| crystal | case | functional | remark | isotropic HFCC of ²⁹Si [MHz] | anisotropic part b of the silicon-29 hyperfine interaction (where A∥ = a + 2b) [MHz] |
|---|---|---|---|---|---|
| 4H-SiC | Mo on the Si site, 4H polytype, charge -1, spin 3/2, on the quasi-cubic site of Si, about Cs symmetry, nucleus: Si with 4 C at 1.85 to 1.89 Å, 3.11 Å from the atom with the most spin, mean of 2 alike | DD-PBE0 on HSE06 geometries | the isotropic part lacks core polarization | -26.9 | -1.02 |